Calculated properties

formula, symmetry, system, functional, remark, result
clean AlN(10-10), -, "Cl atom (bonded to Si, and to Al of the surface; one of 2 alike) of intact adsorbed SiH2Cl2, surface coverage 1.08 nm⁻²", r²SCAN on r²SCAN+rVV10 geometries, "at best metastable, as a reacted form is lower", "Q_Bader of Cl (ground state) -0.79 e; Q_Bader of Cl (final state, incl. core-hole charge) -0.06 e; adsorbate Bader electron gain in the core-hole state (overstates charge transfer) 0.16"
"SiO2(101) (α-cristobalite, single SiOH: 4.9 nm⁻²)", -, "Cl atom (bonded to Al; accepting an H bond from O; one of 2 alike) of intact adsorbed AlMeCl2, surface coverage 0.61 nm⁻²", r²SCAN on r²SCAN+rVV10 geometries, -, "Q_Bader of Cl (ground state) -0.81 e; Q_Bader of Cl (final state, incl. core-hole charge) 0.02 e; adsorbate Bader electron gain in the core-hole state (overstates charge transfer) 0.08; range of initial-state Cl 2p3/2 core-level shifts among like atoms (max − min) 0.19 eV"
(2×1)-reconstructed Si(100) surface with each dimer atom capped by one H, -, "Cl atom (in Cl3Ga; bonded to Ga, and to Si of the surface) of reacted GaCl3 (inserted into a surface Si-Si bond), surface coverage 0.85 nm⁻²", r²SCAN on r²SCAN+rVV10 geometries, other products may be lower, "Q_Bader of Cl (ground state) -0.72 e; Q_Bader of Cl (final state, incl. core-hole charge) -0.04 e; adsorbate Bader electron gain in the core-hole state (overstates charge transfer) 0.31"
"hydroxylated monoclinic HfO2(-111) surface (2.3 terminal OH/nm², 2.3 bridging OH/nm²)", -, "Cl atom (in Cl3Zr; bonded to Zr) of reacted ZrCl4 (split into Cl3Zr (on Hf and O) and Cl (on Hf)), surface coverage 0.76 nm⁻²", r²SCAN on r²SCAN+rVV10 geometries, other products may be lower, "Q_Bader of Cl (ground state) -0.62 e; Q_Bader of Cl (final state, incl. core-hole charge) 0.09 e; adsorbate Bader electron gain in the core-hole state (overstates charge transfer) 0.27"
"Si0.5Ge0.5(100) with Si–OH and Ge–H on every dimer, alternating sides along the dimer row", -, "Cl atom (in Cl3Hf; bonded to Hf; accepting an H bond from O; one of 3 alike) of the adsorbed product of the step O-H* + HfCl4 → O-HfCl3* + HCl, surface coverage 0.82 nm⁻²", r²SCAN on r²SCAN+rVV10 geometries, one random arrangement of the alloy; the product may have lower forms, "Q_Bader of Cl (ground state) -0.62 e; Q_Bader of Cl (final state, incl. core-hole charge) 0.09 e; adsorbate Bader electron gain in the core-hole state (overstates charge transfer) 0.18; range of initial-state Cl 2p3/2 core-level shifts among like atoms (max − min) 0.22 eV"
clean RuAl(110), -, "Cl atom (in ClSi; bonded to Si) of reacted SiH2Cl2 (split into ClSi (on Ru), 2 × H (on Ru) and Cl (on Al and Ru)), surface coverage 1.00 nm⁻²", r²SCAN on r²SCAN+rVV10 geometries, other products may be lower, "Q_Bader of Cl (ground state) -0.74 e; Q_Bader of Cl (final state, incl. core-hole charge) -0.08 e; adsorbate Bader electron gain in the core-hole state (overstates charge transfer) 0.89"
adsorbate-free Ir(111), -, "Cl atom (bonded to Al, and to Ir of the surface) of intact adsorbed AlMeCl2, surface coverage 0.98 nm⁻²", r²SCAN on r²SCAN+rVV10 geometries, -, "Q_Bader of Cl (ground state) -0.64 e; Q_Bader of Cl (final state, incl. core-hole charge) -0.06 e; adsorbate Bader electron gain in the core-hole state (overstates charge transfer) 0.52"
tantalum, Im-3m, "Cl–vacancy complex, chlorine with 5 Ta in its first coordination shell", r2SCAN, -, Bader charge on Cl -0.97 e; Cl Bader volume 17.1 Å^3
"NH2- and NH-covered beta-phase Si3N4(0001) (6.0 and 6.0 per nm², respectively)", -, "Cl atom (in BClH2N; bonded to B) of the adsorbed product of the step N-BCl2* + NH3 → N-BCl(NH2)* + HCl (earlier: BCl3 binds at N-H and loses Cl as HCl), surface coverage 0.67 nm⁻²", r²SCAN on r²SCAN+rVV10 geometries, the product may have lower forms, "Q_Bader of Cl (ground state) -0.76 e; Q_Bader of Cl (final state, incl. core-hole charge) 0.04 e; adsorbate Bader electron gain in the core-hole state (overstates charge transfer) 0.16"
IrAl, Pm-3m, "interstitial Cl, most stable site, Cl next to 2 Al and 2 Ir", r2SCAN, "the real crystal is probably full of vacancies, unlike this ideal one", Bader charge on Cl -0.96 e; Cl Bader volume 13.6 Å^3
gaseous chlorodimethylaluminium (AlMe2Cl), -, "Cl atom (bonded to Al), isolated molecular species", r²SCAN on r²SCAN+rVV10 geometries, -, "Q_Bader of Cl (ground state) -0.83 e; Q_Bader of Cl (final state, incl. core-hole charge) 0.03 e"
"bare NiSi(010), in the setting Pnma, whose b is the shortest axis", -, "Cl atom (bonded to Si of the surface) of reacted SiCl4 (split into Cl3Si (on Ni and Si) and Cl (on Si)), coverage 0.89 per nm²", r²SCAN on r²SCAN+rVV10 geometries, "the thin slab distorts; the surface is metastable, as it has a lower form; other products may be lower", "Q_Bader of Cl (ground state) -0.76 e; Q_Bader of Cl (final state, incl. core-hole charge) -0.08 e; adsorbate Bader electron gain in the core-hole state (overstates charge transfer) 0.40"
copper, Fm-3m, Cl replacing Cu at the peak of the γ-surface path for a 1/2[1-10] displacement on (110), r2SCAN, -, "Bader charge on Cl at the site closest to the fault plane -0.62 e; distance between chlorine and its closest atom, for Cl on the site nearest the fault plane 2.36 Å; Bader charge on Cl in the bulk-like region far from the fault -0.61 e; nearest-neighbor distance of Cl far from the fault 2.601 Å; ΔV_rel at a site remote from the fault plane 8.4 Å^3"
0.25 ML O(hcp)/Ru(0001)-(2×2), -, "Cl atom (bonded to B) of intact adsorbed BCl3, surface coverage 0.99 nm⁻²", r²SCAN on r²SCAN+rVV10 geometries, "at best metastable, as a reacted form is lower", "Q_Bader of Cl (ground state) -0.70 e; Q_Bader of Cl (final state, incl. core-hole charge) -0.02 e; adsorbate Bader electron gain in the core-hole state (overstates charge transfer) 0.58"
4H-silicon carbide, -, "C-on-Si antisite defect complexed with Cl on the C site, 4H polytype, charge +1, on the C site with 4 Si at 1.88 to 1.90 Å and the Si site with 4 C at 1.88 to 1.89 Å, atom: Cl with 3 Si at 2.24 Å and 1 C at 2.65 Å, part of the defect", r2SCAN, -, QTAIM atomic charge of Cl in the ground state -0.88 e
"Mo(110), with half a layer of O in threefold hollows (2×1)", -, "Cl atom (in Cl4Mo; bonded to Mo, and to Mo of the surface) of reacted MoCl5 (split into Cl4Mo (on Mo and O) and Cl (on Mo)), coverage 0.89 per nm²", r²SCAN on r²SCAN+rVV10 geometries, other products may be lower, "Q_Bader of Cl (ground state) -0.55 e; Q_Bader of Cl (final state, incl. core-hole charge) -0.02 e; adsorbate Bader electron gain in the core-hole state (overstates charge transfer) 0.64"
clean NiAl(110), -, "Cl atom (bonded to Al and 2 Ni of the surface) of reacted MoOCl4 (split into Cl3MoO (on Al and Ni) and Cl (on Al and Ni)), surface coverage 1.08 nm⁻²", r²SCAN on r²SCAN+rVV10 geometries, other products may be lower, "Q_Bader of Cl (ground state) -0.70 e; Q_Bader of Cl (final state, incl. core-hole charge) -0.13 e; adsorbate Bader electron gain in the core-hole state (overstates charge transfer) 0.51"
adsorbate-free Rh(111), -, "Cl atom (in Cl2Si; bonded to Si, and to Rh of the surface) of reacted SiH2Cl2 (split into Cl2Si (on Rh) and 2 × H (on Rh)), surface coverage 1.01 nm⁻²", r²SCAN on r²SCAN+rVV10 geometries, other products may be lower, "Q_Bader of Cl (ground state) -0.66 e; Q_Bader of Cl (final state, incl. core-hole charge) -0.08 e; adsorbate Bader electron gain in the core-hole state (overstates charge transfer) 0.73"
hydroxylated anatase TiO2(001) slab with 4.7 terminally bound OH per nm² of surface, -, "Cl atom (in Cl2Ti; bonded to Ti; accepting an H bond from O; one of 2 alike) of the adsorbed product of the step O-H* + O-TiCl3* → (O)2TiCl2* + HCl (earlier: TiCl4 binds at O-H and loses Cl as HCl), surface coverage 0.78 nm⁻²", r²SCAN on r²SCAN+rVV10 geometries, the real surface's full reconstruction is left out; the product may have lower forms, "Q_Bader of Cl (ground state) -0.57 e; Q_Bader of Cl (final state, incl. core-hole charge) 0.10 e; adsorbate Bader electron gain in the core-hole state (overstates charge transfer) 0.27"
"Ge(100)-(2×1), with one OH and one H on each dimer, and every OH on the same side of the row", -, "Cl atom (in BCl2; bonded to B; one of 2 alike) of the adsorbed product of the step O-H* + BCl3 → O-BCl2* + HCl, coverage 0.78 per nm²", r²SCAN on r²SCAN+rVV10 geometries, the product may have lower forms, "Q_Bader of Cl (ground state) -0.70 e; Q_Bader of Cl (final state, incl. core-hole charge) 0.06 e; adsorbate Bader electron gain in the core-hole state (overstates charge transfer) 0.17; range of initial-state Cl 2p3/2 core-level shifts among like atoms (max − min) 0.12 eV"
adsorbate-free W(110), -, "Cl atom (bonded to Mo, and to 2 W of the surface) of intact adsorbed MoO2Cl2, surface coverage 0.88 nm⁻²", r²SCAN on r²SCAN+rVV10 geometries, "partly dissociated, with a bond stretched by over 18%; at best metastable, as a reacted form is lower", "Q_Bader of Cl (ground state) -0.62 e; Q_Bader of Cl (final state, incl. core-hole charge) -0.08 e; adsorbate Bader electron gain in the core-hole state (overstates charge transfer) 0.62"
"Al2O3(0001) (α phase, clean surface)", -, "Cl atom (bonded to Mo, and to Al of the surface; one of 2 alike) of intact adsorbed MoOCl4, surface coverage 0.73 nm⁻²", r²SCAN on r²SCAN+rVV10 geometries, "partly dissociated, with a bond stretched by over 18%; a bond of the surface opens", "Q_Bader of Cl (ground state) -0.76 e; Q_Bader of Cl (final state, incl. core-hole charge) 0.01 e; adsorbate Bader electron gain in the core-hole state (overstates charge transfer) 0.18; range of initial-state Cl 2p3/2 core-level shifts among like atoms (max − min) 0.23 eV"
hydroxylated (111) surface of bixbyite-type In2O3 with a bridging OH coverage of 3.4 nm⁻², -, "Cl atom (in Cl3Hf; bonded to Hf; one of 3 alike) of the adsorbed product of the step O-H* + HfCl4 → O-HfCl3* + HCl, surface coverage 0.56 nm⁻²", r²SCAN on r²SCAN+rVV10 geometries, the product may have lower forms, "Q_Bader of Cl (ground state) -0.63 e; Q_Bader of Cl (final state, incl. core-hole charge) 0.10 e; adsorbate Bader electron gain in the core-hole state (overstates charge transfer) 0.18; range of initial-state Cl 2p3/2 core-level shifts among like atoms (max − min) 0.28 eV"
bare amorphous InGaZnO4, -, "Cl atom (bonded to Zr, and to Ga of the surface) of intact adsorbed ZrCl4, coverage 0.86 per nm²", r²SCAN on r²SCAN+rVV10 geometries, "one small patch, and a learned potential made the glass", "Q_Bader of Cl (ground state) -0.62 e; Q_Bader of Cl (final state, incl. core-hole charge) 0.05 e; adsorbate Bader electron gain in the core-hole state (overstates charge transfer) 0.20"